Computed values

Sr4Bi2O (I4/mmm), Bi vacancy / HSE06 (remark: By its imaginary polar vibration the perfect crystal would distort at 0 K, and these numbers are for the undistorted form) / charge-state transition level (2+/+) referenced to the VBM: 0.48 eV / charge-state transition level (2+/+) under the CBM: 0.94 eV / charge-state transition level (+/0) referenced to the VBM: 1.42 eV / charge-state transition level (+/0) under the CBM: 0.00 eV
monoclinic Be2ZnSe3 (#9), fluorine-for-selenium substitution, 4a (0.14, 0.1, 0.39) / HSE06 / charge-state transition level (+/−) referenced to the VBM: 2.08 eV / charge-state transition level (+/−) under the CBM: 1.46 eV
α-quartz silicon dioxide, fluorine-for-oxygen substitution next to a vacancy on the silicon sublattice / PBE0 / charge-state transition level (+/0) referenced to the VBM: 3.04 eV / charge-state transition level (0/−) referenced to the VBM: 4.04 eV / charge-state transition level (−/2−) referenced to the VBM: 5.11 eV
tetragonal magnesium tin nitride (#122), nitrogen self-interstitial / HSE06 / charge-state transition level (2+/+) referenced to the VBM: 0.56 eV / charge-state transition level (2+/+) under the CBM: 1.62 eV / charge-state transition level (+/0) referenced to the VBM: 1.83 eV / charge-state transition level (+/0) under the CBM: 0.35 eV
monoclinic ordered Hf0.5Zr0.5O2 (#7), lanthanum-for-zirconium substitution, alloy with ordered site occupancy / PBE0 (remark: the host may rearrange around La_Zr(+1); the host may rearrange around La_Zr(+2)) / charge-state transition level (2+/+) referenced to the VBM: 0.84 eV
rhombohedral cesium hexafluorobismuthate (#148), hydrogen interstitial / r2SCAN with HSE06 band edges / charge-state transition level (+/0) referenced to the VBM: 3.58 eV / charge-state transition level (+/0) under the CBM: 1.81 eV / charge-state transition level (0/−) referenced to the VBM: 4.66 eV / charge-state transition level (0/−) under the CBM: 0.74 eV
Ba2ZnF6 (I4/mmm), Er on Ba's site / HSE06 (remark: 4f levels left out) / charge-state transition level (+/−) referenced to the VBM: 5.44 eV / charge-state transition level (+/−) under the CBM: 1.90 eV
A-lanthanum(III) oxide, aluminum-for-lanthanum substitution next to the hydrogen interstitial / HSE06 / charge-state transition level (+/−) referenced to the VBM: 3.61 eV / charge-state transition level (+/−) under the CBM: 1.69 eV